compound  symmetry  case  method  remark  energy of substitution [eV]
BaMg6Sn2  P4/mmm, tetragonal  Al substituting for Mg (AlMg) (14-fold site), 1 in every 24 substituted  r²SCAN+SOC  doubtful  0.32
palmierite-type strontium orthovanadate  -  Nb substituting for Sr (Nb_Sr) (10-fold site), 1 in every 6 substituted  mBEEF  doubtful: it includes the strain energy of another functional's geometry  6.09
CsRbTe  P4/nmm, tetragonal  Sb substituting for Te (SbTe), 1 in every 8 substituted  r²SCAN+D4  doubtful: the run may have ended in a false, metastable or unconverged electronic or spin state  2.75
Cu2ZnAlSe4  I-42m, tetragonal  Sn substituting for Al (SnAl), 1 in every 4 substituted  GGA-PBEsol  -  0.95
1T-niobium disulfide  -  Pd substituting for Nb (PdNb), 1 in every 9 substituted  r²SCAN  doubtful: it includes the strain energy of another functional's geometry  3.31
Sr2Ag3InBi4  C222  Pd substituting for Ag (4-fold site), 1 in 9  HSE  -  -0.59
Cu2CdGeSe4 (copper cadmium germanium selenide)  Pc, monoclinic  Li substituting for Cd (LiCd), 1 in every 4 substituted  SevenNet-l3i5 (machine-learned potential)  -  -0.85
PbSnSSe  P21/m  Br substituting for Se, 1 in 8  HSE  doubtful: it includes the strain energy of another functional's geometry  0.35